| Formula | Space group | Case | Theory | Remark | Result |
|---|---|---|---|---|---|
| BaMg2Au | Cmcm | (001) surface, 12.6 Å thick film | r²SCAN | - | mean density of states in a window of roughly ±0.2 eV centred on EF 0.585 states/eV per atom |
| In3AlP4 | R-3m | - | rVV10 | - | mean density of states in a window of roughly ±0.2 eV centred on EF 0.513 states/eV per atom |
| D019 Co3Pt | - | (0001) surface, 4.1 Å thick film | r2SCAN+rVV10 | - | mean density of states in a window of roughly ±0.2 eV centred on EF 0.844 states/eV per atom; spin polarisation of the electronic states near the Fermi level -64.05 %; largest atomic spin magnetic moment 2.170 Bohr magnetons |
| Ti2NbZn3 | P4/mmm | (110) surface, 7.9 Å film | DFT-LDA | - | mean density of states in a window of roughly ±0.2 eV centred on EF 1.150 states/eV per atom |
| Au8Ag3Al2 | Cmmm | (010) surface, 22.4 Å thick film | HSE12 | - | mean density of states in a window of roughly ±0.2 eV centred on EF 0.254 states/eV per atom |
| RuCo4Ni3 | Pmm2 | (110) surface, 10.1 Å thick film | HSE | - | mean density of states in a window of roughly ±0.2 eV centred on EF 0.223 states/eV per atom; spin polarisation of the electronic states near the Fermi level -3.91 %; largest atomic spin magnetic moment 2.213 Bohr magnetons |
| Sc3Pd2 | P4/mmm | - | N12 | - | mean density of states in a window of roughly ±0.2 eV centred on EF 1.121 states/eV per atom |
| YScInAl | F-43m | (110) surface, 10.0 Å thick film | r²SCAN | - | mean density of states in a window of roughly ±0.2 eV centred on EF 0.595 states/eV per atom |
| LaCuAlSi2 | I-4m2 | (100) surface, 4.1 Å thick film | r²SCAN | doubtful | mean density of states in a window of roughly ±0.2 eV centred on EF 0.684 states/eV per atom |
| LaRuSn3 | I4mm | (100) surface, 7.1 Å thick film | DFT-LDA | - | mean density of states in a window of roughly ±0.2 eV centred on EF 0.773 states/eV per atom |
| MgLaCuZn | F-43m | (110) surface, 9.7 Å thick film | r2SCAN+D4+SOC | - | mean density of states in a window of roughly ±0.2 eV centred on EF 0.557 states/eV per atom |
| BaZn2AlGe | I4mm | (100) surface, 6.7 Å thick film | HISS+SOC | - | mean density of states in a window of roughly ±0.2 eV centred on EF 0.310 states/eV per atom |
| Ti2ZnAl3 | Cmmm | (100) surface, 5.8 Å thick film | GGA-PBEsol | - | mean density of states in a window of roughly ±0.2 eV centred on EF 0.809 states/eV per atom |
| KNi2Sb2P2 | Immm | (100) surface, 12.6 Å thick film | DFT-LDA | - | mean density of states in a window of roughly ±0.2 eV centred on EF 0.530 states/eV per atom |
| Y3Ag2In | P4/mmm | (110) surface, 5.1 Å thick film | GGA-PBEsol | - | mean density of states in a window of roughly ±0.2 eV centred on EF 1.386 states/eV per atom |
| FeCo4 | I4/m | (101) surface, 7.6 Å film | HSE | - | mean density of states in a window of roughly ±0.2 eV centred on EF 0.266 states/eV per atom; spin polarisation of the electronic states near the Fermi level 2.18 %; largest atomic spin magnetic moment 3.348 Bohr magnetons |